First-principles data

InGaZnO4 (P2/m), S on O's site, Ga and Zn ordered in rows, charge 0, Cs symmetry / RPBE at r2SCAN's lattice (remark: the structure may be metastable in r2SCAN) / bond length S-Ga (at the defect) 2.221 Å